DFT results

Formula  Symmetry  Case  Method  Remark  ΔE_f [eV]  observed
vanadium nitride V2N  P-31m  neutral vanadium vacancy (Vac_V), V chemical potential set to that of the pure element  r²SCAN  not checked against measurements  2.7  -
titanium silicide TiSi2  Cmcm  neutral Si vacancy (VSi), lowest-energy Si site, referenced to elemental Si  r²SCAN  not checked against measurements  0.7  -
Ni  Fm-3m  neutral Ni vacancy, ferromagnetic  RPBE  not checked against measurements  1.4  Ni (Fm-3m): vacancy formation energy = 1.6 eV (monovacancy formation enthalpy, quenching)
RhAl intermetallic  Pm-3m  neutral Rh vacancy (VRh), Rh chemical potential set to that of the pure element  r2SCAN+rVV10 on rescaled r2SCAN geometries  not checked against measurements  2.0  -
titanium nitride Ti2N  P4_2/mnm  neutral Ti vacancy (VTi), Ti chemical potential set to that of the pure element  r²SCAN  not checked against measurements  3.8  -
Au  Fm-3m  neutral Au vacancy  PBEsol on rescaled r2SCAN geometries  not checked against measurements  0.7  Au (Fm-3m): vacancy formation energy = 0.94 eV (monovacancy formation enthalpy, quenching)
niobium nitride Nb2N  P-31m  neutral N vacancy (VN), lowest-energy N site, referenced to elemental N  r2SCAN+rVV10 on rescaled r2SCAN geometries  not checked against measurements  3.9  -
RhSi  Pnma  neutral Rh vacancy, removed Rh referred to the pure element  RPBE on rescaled r2SCAN geometries  not checked against measurements  2.7  -